Simulation summary

Within r²SCAN, an O atom (bonded to 1 Ga and 2 Zn; 3.26 Å from the defect) at an O vacancy holding two H (charge +2; as one H on metal and a hydroxyl; the missing O was bonded to 1 In and 3 Zn; nearest metals Zn at 1.9 Å, Zn at 2.0 Å, Zn at 2.4 Å, In at 2.6 Å and Ga at 3.1 Å) in a-InGaZnO (In:Ga:Zn = 1:1:4) (remark: not checked against measurements; a learned potential made the glass; without the cell's charged background, about 0.2 eV higher per unit of positive charge; with the core hole its sign may differ) is found to have an initial-state O 1s core-level shift (CLS) from the mean O binding energy in the defect-free film of -0.28 eV and an initial-state ΔBE(O 1s) vs. the same atom without the defect of -0.13 eV.
An O atom (bonded to 4 Zn; 3.51 Å from the defect) at interstitial H (charge -1; as a hydroxyl; nearest metals Zn at 2.4 Å, Zn at 2.4 Å, Zn at 2.4 Å, Ga at 2.9 Å and Zn at 2.9 Å) in amorphous Ga-Zn oxide (Ga:Zn = 1:5) was studied in r²SCAN (remark: not checked against measurements; a learned potential made the glass; metals trap two of the electrons, and in HSE06 such forms are almost never as stable as charge +1; without the cell's charged background, about 0.2 eV higher per unit of positive charge; with the core hole its sign may differ), where its initial-state O 1s core-level shift (CLS) from the mean O binding energy in the defect-free film equals 0.64 eV and its initial-state ΔBE(O 1s) vs. the same atom without the defect equals 0.07 eV.
An O atom (bonded to 2 In and 1 Ga; 3.91 Å from the defect) at interstitial H (charge -1; as a hydroxyl; nearest metals Ga at 2.5 Å, In at 2.6 Å, Ga at 2.7 Å, In at 2.7 Å and In at 3.5 Å) in indium gallium oxide (amorphous, 1 In per 2 Ga) was studied in r²SCAN (remark: not checked against measurements; a learned potential made the glass; metals trap two of the electrons, and in HSE06 such forms are almost never as stable as charge +1; includes a lasting rearrangement of the glass; without the cell's charged background, about 0.2 eV higher per unit of positive charge; with the core hole its sign may differ), where its initial-state O 1s core-level shift (CLS) from the mean O binding energy in the defect-free film equals -0.14 eV and its initial-state ΔBE(O 1s) vs. the same atom without the defect equals -0.12 eV.
Within r²SCAN, an O atom (of a hydroxyl; neighbours In at 2.22 Å (which has 5 O), In at 2.25 Å (6 O), In at 2.30 Å (5 O); H at 0.969 Å; 0.97 Å from the defect) at interstitial H (charge +1; as a hydroxyl; nearest metals In at 2.6 Å, In at 2.7 Å, In at 2.7 Å, Zn at 2.7 Å and Zn at 3.6 Å) in low-density amorphous InGaZnO4 (5.24 g/cm³) (remark: not checked against measurements; a learned potential made the glass; without the cell's charged background, about 0.2 eV higher per unit of positive charge; with the core hole its sign may differ) is found to have an initial-state O 1s core-level shift (CLS) from the mean O binding energy in the defect-free film of 1.15 eV and an initial-state ΔBE(O 1s) vs. the same atom without the defect of 1.90 eV.
An O atom (bonded to 1 In and 3 Zn; 3.22 Å from the defect) at an O vacancy holding two H (charge 0; as two H on metals; the missing O was bonded to 1 In and 3 Zn; nearest metals Zn at 1.9 Å, Zn at 2.1 Å, Zn at 2.2 Å, In at 2.3 Å and Zn at 3.0 Å) in indium zinc oxide (amorphous, 1 In per 3 Zn) was studied in r²SCAN (remark: not checked against measurements; a learned potential made the glass; with the core hole its sign may differ), where its initial-state O 1s core-level shift (CLS) from the mean O binding energy in the defect-free film equals 0.26 eV and its initial-state ΔBE(O 1s) vs. the same atom without the defect equals 0.18 eV.
An O atom (bonded to 2 In, 1 Ga and 1 Zn; 3.27 Å from the defect) at an O vacancy holding one H (charge +1; as H on metal; the missing O was bonded to 4 In; nearest metals In at 1.9 Å, In at 2.3 Å, In at 2.3 Å, In at 2.4 Å and In at 3.8 Å) in amorphous In-Ga-Zn oxide (In:Ga:Zn = 5:1:6) was studied in r²SCAN (remark: not checked against measurements; a learned potential made the glass; without the cell's charged background, about 0.2 eV higher per unit of positive charge; with the core hole its sign may differ), where its initial-state O 1s core-level shift (CLS) from the mean O binding energy in the defect-free film equals 0.25 eV and its initial-state ΔBE(O 1s) vs. the same atom without the defect equals 0.05 eV.
Within r²SCAN, an O atom (bonded to 2 In and 2 Ga; 3.73 Å from the defect) at interstitial H (charge +1; as a hydroxyl; nearest metals In at 2.6 Å, In at 2.7 Å, In at 2.7 Å, In at 3.0 Å and Ga at 3.0 Å) in indium gallium oxide (amorphous, 1 In per 1 Ga) (remark: not checked against measurements; a learned potential made the glass; includes a lasting rearrangement of the glass; without the cell's charged background, about 0.2 eV higher per unit of positive charge; with the core hole its sign may differ) is found to have an initial-state O 1s core-level shift (CLS) from the mean O binding energy in the defect-free film of -0.33 eV and an initial-state ΔBE(O 1s) vs. the same atom without the defect of -0.13 eV.
An O atom (bonded to 2 In and 1 Zn; 3.39 Å from the defect) at interstitial H (charge -1; as H on metal; nearest metals In at 2.0 Å, In at 2.0 Å, In at 2.3 Å, Zn at 3.0 Å and Zn at 3.0 Å) in a-InGaZnO (In:Ga:Zn = 4:2:3) was studied in r²SCAN (remark: not checked against measurements; a learned potential made the glass; usually not the lowest form at this charge; includes a lasting rearrangement of the glass; without the cell's charged background, about 0.2 eV higher per unit of positive charge; with the core hole its sign may differ), where its initial-state O 1s core-level shift (CLS) from the mean O binding energy in the defect-free film equals -0.27 eV and its initial-state ΔBE(O 1s) vs. the same atom without the defect equals 0.05 eV.
An O atom (bonded to 4 In; 1.68 Å from the defect) at interstitial H (charge -1; as a hydroxyl; nearest metals In at 2.7 Å, In at 2.7 Å, In at 2.7 Å, In at 2.8 Å and In at 2.9 Å) in indium gallium oxide (amorphous, 3 In per 1 Ga) was studied in r²SCAN (remark: not checked against measurements; a learned potential made the glass; it may ionize in a larger cell; metals trap two of the electrons, and in HSE06 such forms are almost never as stable as charge +1; without the cell's charged background, about 0.2 eV higher per unit of positive charge; with the core hole its sign may differ), where its initial-state O 1s core-level shift (CLS) from the mean O binding energy in the defect-free film equals 0.06 eV and its initial-state ΔBE(O 1s) vs. the same atom without the defect equals 0.15 eV.
An O atom (neighbours Zn at 1.96 Å (which has 4 O), In at 2.12 Å (4 O), In at 2.19 Å (6 O), In at 2.56 Å (6 O); 2.78 Å from the defect) at an O vacancy holding one H (charge +1; as H on metal; the missing O was bonded to 3 In; nearest metals In at 1.8 Å, In at 2.1 Å, In at 3.5 Å, In at 3.6 Å and In at 3.6 Å) in indium zinc oxide (amorphous, 2 In per 1 Zn) was studied in r²SCAN (remark: not checked against measurements; a learned potential made the glass; includes a lasting rearrangement of the glass; without the cell's charged background, about 0.2 eV higher per unit of positive charge; with the core hole its sign may differ), where its initial-state O 1s core-level shift (CLS) from the mean O binding energy in the defect-free film equals 0.12 eV and its initial-state ΔBE(O 1s) vs. the same atom without the defect equals 0.33 eV.
Within r²SCAN, an O atom (bonded to 3 In and 1 Ga; to 2 In and 1 Ga without the defect; 3.50 Å from the defect) at an O vacancy holding two H (charge 0; as two H on metals; the missing O was bonded to 2 In, 1 Ga and 1 Zn; nearest metals Ga at 2.2 Å, Zn at 2.2 Å, In at 2.2 Å, In at 2.3 Å and In at 3.6 Å) in a-InGaZnO (In:Ga:Zn = 10:1:1) (remark: not checked against measurements; a learned potential made the glass; with the core hole its sign may differ) is found to have an initial-state O 1s core-level shift (CLS) from the mean O binding energy in the defect-free film of -0.11 eV and an initial-state ΔBE(O 1s) vs. the same atom without the defect of 0.21 eV.
Within r²SCAN, an O atom (bonded to 1 In, 1 Ga and 2 Zn; 3.43 Å from the defect) at an O vacancy holding one H (charge +1; as H on metal; the missing O was bonded to 2 Ga and 1 Zn; nearest metals Ga at 1.8 Å, Zn at 2.3 Å, Ga at 2.3 Å, Zn at 3.1 Å and Ga at 3.1 Å) in amorphous In-Ga-Zn oxide (In:Ga:Zn = 1:3:6) (remark: not checked against measurements; a learned potential made the glass; without the cell's charged background, about 0.2 eV higher per unit of positive charge; with the core hole its sign may differ) is found to have an initial-state O 1s core-level shift (CLS) from the mean O binding energy in the defect-free film of 0.37 eV and an initial-state ΔBE(O 1s) vs. the same atom without the defect of 0.01 eV.
Within r²SCAN, an O atom (bonded to 1 In and 3 Zn; 3.78 Å from the defect) at an O vacancy (charge 0; the missing O was bonded to 2 In and 1 Ga; nearest metals In at 1.7 Å, In at 2.3 Å, Ga at 2.4 Å, Ga at 3.1 Å and Zn at 3.5 Å) in a-InGaZnO (In:Ga:Zn = 3:1:2) (remark: not checked against measurements; a learned potential made the glass; it may ionize in a larger cell; with the core hole its sign may differ) is found to have an initial-state O 1s core-level shift (CLS) from the mean O binding energy in the defect-free film of 0.01 eV and an initial-state ΔBE(O 1s) vs. the same atom without the defect of 0.03 eV.
Within r²SCAN, an O atom (bonded to 3 Ga; 3.15 Å from the defect) at an O vacancy (charge +2; the missing O was bonded to 3 Ga; nearest metals Ga at 2.2 Å, Ga at 2.2 Å, Ga at 2.8 Å, Ga at 3.3 Å and Zn at 3.4 Å) in gallium zinc oxide (amorphous, 2 Ga per 1 Zn) (remark: not checked against measurements; a learned potential made the glass; includes a lasting rearrangement of the glass; without the cell's charged background, about 0.2 eV higher per unit of positive charge; with the core hole its sign may differ) is found to have an initial-state O 1s core-level shift (CLS) from the mean O binding energy in the defect-free film of 0.10 eV and an initial-state ΔBE(O 1s) vs. the same atom without the defect of 0.20 eV.
An O atom (bonded to 2 In and 2 Ga; 3.57 Å from the defect) at interstitial H (charge +1; as a hydroxyl; nearest metals Ga at 2.4 Å, In at 2.6 Å, In at 2.7 Å, In at 3.0 Å and Ga at 3.3 Å) in amorphous In-Ga-Zn oxide (In:Ga:Zn = 2:2:1) was studied in r²SCAN (remark: not checked against measurements; a learned potential made the glass; includes a lasting rearrangement of the glass; without the cell's charged background, about 0.2 eV higher per unit of positive charge; with the core hole its sign may differ), where its initial-state O 1s core-level shift (CLS) from the mean O binding energy in the defect-free film equals 0.13 eV and its initial-state ΔBE(O 1s) vs. the same atom without the defect equals 0.04 eV.
Within r²SCAN, an O atom (bonded to 2 In and 2 Zn; 3.08 Å from the defect) at an O vacancy holding two H (charge +2; as one H on metal and a hydroxyl; the missing O was bonded to 2 In and 1 Zn; nearest metals Zn at 1.9 Å, In at 2.0 Å, In at 2.3 Å, In at 3.2 Å and In at 3.4 Å) in amorphous In-Zn oxide (In:Zn = 1:1) (remark: not checked against measurements; a learned potential made the glass; without the cell's charged background, about 0.2 eV higher per unit of positive charge; with the core hole its sign may differ) is found to have an initial-state O 1s core-level shift (CLS) from the mean O binding energy in the defect-free film of 0.38 eV and an initial-state ΔBE(O 1s) vs. the same atom without the defect of 0.14 eV.